First-principles data

Calculations on the polar Pca2₁ phase of HfO2 with 3.12 cat.% Y and 3.12 cat.% P (stress-free, one quasi-random Hf30YPO64 cell, lowest unconstrained path found for polarization reversal in 32 formula units) with HSE06 on r2SCAN+rVV10 geometries yield a computed band gap (at the transition state) of 5.5 eV. Calculations on the 8-formula-unit BaTiO3 perovskite supercell with 4 Sr substituted for Ba and 4 Hf for Ti (one quasi-random cell, stress-free, space group P1) with DD-PBE0 on r2SCAN+rVV10 geometries (remark: not checked against measurements) yield a computed band gap of 4.4 eV. Calculations on a coherent, periodic (111) multilayer of perovskite-phase BaTiO3 and BaZrO3 (3 and 1 cation planes in turn, stress-free, space group Cm) with HSE06 on r2SCAN+rVV10 geometries (remark: not checked against measurements; functionals give different space groups) yield a computed band gap of 3.7 eV. With HSE06 on r2SCAN+rVV10 geometries, we obtain for ZnO (wurtzite), Ga content 4.17% of cation sites, compensating cation vacancies 2.08% of cation sites (stress-free, one quasi-random Zn45Ga2O48 cell, uniform polarization reversal through the layered hexagonal structure) a computed band gap (at the transition state) of 2.6 eV. Calculations on perovskite BaZrO3 with 1 La and 1 Li both substituting for Ba per 8 formula units (lowest arrangement found, stress-free, space group Pm) with DD-PBE0 on r2SCAN+rVV10 geometries (remark: not checked against measurements) yield a computed band gap of 5.3 eV. With DD-PBE0 on r2SCAN+rVV10 geometries, we obtain for perovskite BaZrO3 with 1 Zr replaced by Si in a supercell of 8 formula units (stress-free, space group Cm) (remark: not checked against measurements; its symmetry isn't settled) a computed band gap of 5.0 eV. With DFT-LDA, we obtain for a bilayer of SnSSe (Se-Sn-S from the bottom) on ZrSe2 in AbC BaC stacking (sites lettered from the bottom, anions in capitals, strained to a common lattice) (remark: not checked against measurements; rough, as the gap is nearly or fully closed) a computed band gap of 0.1 eV. Calculations on Ga-Gd co-doped wurtzite AlN with 8.33% Ga and 8.33% Gd on the cation sites (stress-free, one quasi-random Al40Ga4Gd4N48 cell, uniform polarization reversal through the layered hexagonal structure) with HSE06 on r2SCAN+rVV10 geometries (remark: 4f levels left out) yield a computed band gap (at the transition state) of 3.8 eV. Calculations on a bilayer of α-In2Se3-type Al2Te3 (fourfold side down) on α-In2Se3-type Al2Te3 (fourfold side up) in AcBbA BaAcB stacking (sites lettered from the bottom, anions in capitals) with HSE06 on r2SCAN+rVV10 geometries (remark: not checked against measurements) yield a computed band gap of 1.3 eV. Calculations on a bilayer of GaSe-type Ga2SSe (S-Ga-Ga-Se from the bottom) on HfS2 in AbC BccB stacking (sites lettered from the bottom, anions in capitals, strained to a common lattice) with optB86b-vdW (remark: not checked against measurements) yield a computed band gap of 1.0 eV. With HSE06 on r2SCAN+rVV10 geometries, we obtain for La-substituted polar orthorhombic ZrO2 with La on 6.25% of cation sites and 1.56% of the O sites vacant to compensate it ((001) film at +1% biaxial strain, one quasi-random Zr30La2O63 cell, uniform polarization reversal with the polar and spacer layers swapping roles) a computed band gap (at the transition state) of 5.0 eV. With HSE06 on r2SCAN+rVV10 geometries, we obtain for B3-type ZnS with Cd at 41.7% cation-site occupancy (stress-free, one quasi-random Zn28Cd20S48 cell) (remark: this method missed its lab check) a computed band gap (counting any defect levels) of 2.7 eV. With HSE06 on r2SCAN+rVV10 geometries, we obtain for Pca21 Hf0.5Zr0.5O2 with N replacing 1.56% of the anions and F replacing 1.56% of the anions (stress-free, one quasi-random Hf16Zr16O62NF cell, uniform polarization reversal with oxygen crossing the cation planes, through Pbcm) a computed band gap (at the transition state) of 5.2 eV. Calculations on Ce-substituted Zn0.67Mg0.33O in the rocksalt structure (cation-site occupancy: 2.08% Ce, 2.08% compensating vacancies) (stress-free, one quasi-random Zn30Mg16CeO48 cell) with r2SCAN meta-GGA (remark: the same calculation in HSE06 missed its lab check) yield a computed band gap (counting any defect levels) of 1.6 eV. Calculations on Ba-W co-doped Pbcn Hf0.5Zr0.5O2 (6.25 cat.% Ba, 6.25 cat.% W) (stress-free, one quasi-random Hf14Zr14Ba2W2O64 cell) with HSE06 on r2SCAN+rVV10 geometries (remark: not checked against measurements) yield a computed band gap (counting any defect levels) of 4.3 eV. With r2SCAN+rVV10, we obtain for Sn-doped orthorhombic Pbcn HfO2 with 6.25% of cation sites doped (clamped to the polar phase's (001) plane at 0% biaxial strain, in its own lowest orientation, one quasi-random Hf30Sn2O64 cell) (remark: not checked against measurements) a computed band gap (counting any defect levels) of 4.8 eV.